Calculated properties

Within DFT-PBEsol, P_C (next to 3 Si) in monoclinic C5Ge3Si4Sn4 (space group Pm) (20% P) is found to have an electronic density of states near the Fermi level (within about 0.4 eV) of 0.244 states/eV per atom.